Computed values

We ran DFT-PBEsol on the (100) surface of LaSnO in P4/nmm (10.1 Å film) and found that its surface energy is 0.8 J/m^2.